rhombohedral Sc2GeSe (R-3m); DFT (r2SCAN); cell parameter a: 3.874 Å; cell length c: 19.30 Å; D_calc: 4.797 g/cm^3; average nearest-neighbor distance: 2.730 Å; shortest center-to-vertex distance in the Ge coordination polyhedron: 2.703 Å; maximum first-shell Ge–neighbour separation r_max: 2.703 Å
trigonal CdZn5S4Se2 (P3m1); hybrid DFT (HSE06); cell parameter a: 3.938 Å; cell length c: 19.53 Å; D_calc: 4.593 g/cm^3; average nearest-neighbor distance: 2.391 Å; shortest center-to-vertex distance in the Cd coordination polyhedron: 2.529 Å; maximum first-shell Cd–neighbour separation r_max: 2.573 Å
triclinic RbSnAlF6 (P1); DFT (PBEsol) (remark: doubtful); cell parameter a: 5.365 Å
cubic MgTe (Fm-3m), at 1 GPa; DFT (r2SCAN); cell parameter a: 5.907 Å; D_calc: 4.896 g/cm^3; average nearest-neighbor distance: 2.953 Å; shortest center-to-vertex distance in the Mg coordination polyhedron: 2.953 Å; maximum first-shell Mg–neighbour separation r_max: 2.953 Å; ΔV/V: -1.873 % [experiment: MgTe (wurtzite, P63mc) at ambient pressure: density = 3.85 g/cm³]
rhombohedral Cu2SnCl6 (R3), +3% biaxial strain in the (0001) plane; r2SCAN+D3(BJ); cell parameter a: 6.545 Å; cell length c: 17.42 Å; D_calc: 3.534 g/cm^3; average nearest-neighbor distance: 2.270 Å; shortest center-to-vertex distance in the Cl coordination polyhedron: 2.237 Å; maximum first-shell Cl–neighbour separation r_max: 2.249 Å
trigonal RbLiSnCl6 (P312), -0.8% biaxial strain in the (0001) plane; hybrid DFT (HSE06); cell parameter a: 6.534 Å; cell length c: 7.411 Å; D_calc: 2.568 g/cm^3; average nearest-neighbor distance: 2.558 Å; shortest center-to-vertex distance in the Sn coordination polyhedron: 2.446 Å; maximum first-shell Sn–neighbour separation r_max: 2.446 Å
rhombohedral CaIn2PbCl6 (R3); DFT (r2SCAN); cell parameter a: 7.705 Å; cell length c: 18.66 Å; D_calc: 3.582 g/cm^3; average nearest-neighbor distance: 2.832 Å
monoclinic NbPtPd4 (P2/m); DFT (r2SCAN); cell parameter a: 3.938 Å; lattice constant b: 3.976 Å; cell length c: 6.180 Å; D_calc: 12.92 g/cm^3; average nearest-neighbor distance: 2.738 Å; Nb–neighbour distance averaged over the 12 closest atoms: 2.765 Å
orthorhombic InGaS2 (Pmn21); DFT (PBEsol); cell parameter a: 3.784 Å; lattice constant b: 10.18 Å; D_calc: 4.876 g/cm^3; average nearest-neighbor distance: 2.422 Å
monoclinic SnSiGe2 (Pm), -1% uniaxial strain along [010]; DFT (r2SCAN); cell parameter a: 7.176 Å; lattice constant b: 4.091 Å; cell length c: 7.188 Å; D_calc: 4.880 g/cm^3; average nearest-neighbor distance: 2.452 Å; shortest center-to-vertex distance in the Si coordination polyhedron: 2.391 Å
Sr2SbBr (P4/mmm); DFT (r2SCAN); cell parameter a: 4.723 Å; cell length c: 6.465 Å; D_calc: 4.340 g/cm^3; average nearest-neighbor distance: 3.232 Å
orthorhombic BaPtGe3 (Fmm2); DFT (r2SCAN) (remark: doubtful: the k-mesh, or the interpolation on it, may be too coarse); cell parameter a: 6.485 Å; lattice constant b: 6.523 Å
tetragonal Cr2Mn3Al (P4/mmm), at 20 GPa; DFT (r2SCAN); cell parameter a: 2.748 Å; cell length c: 8.319 Å; D_calc: 7.817 g/cm^3; average nearest-neighbor distance: 2.347 Å; shortest center-to-vertex distance in the Al coordination polyhedron: 2.461 Å; maximum first-shell Al–neighbour separation r_max: 2.751 Å
ScAlN2 (R3m), +2% biaxial strain in the (0001) plane; DFT (r2SCAN); cell parameter a: 3.324 Å; cell length c: 16.07 Å; D_calc: 3.238 g/cm^3; average nearest-neighbor distance: 1.960 Å; shortest center-to-vertex distance in the N coordination polyhedron: 1.887 Å; maximum first-shell N–neighbour separation r_max: 2.139 Å
Si5GeSn4 (I-4m2), at 4 GPa; DFT (r2SCAN); cell parameter a: 4.113 Å; cell length c: 29.16 Å; D_calc: 4.632 g/cm^3; average nearest-neighbor distance: 2.509 Å
orthorhombic In2GaN3 (Cmc21); DFT (r2SCAN); cell parameter a: 3.410 Å; lattice constant b: 17.92 Å; cell length c: 5.523 Å; D_calc: 6.718 g/cm^3; average nearest-neighbor distance: 2.052 Å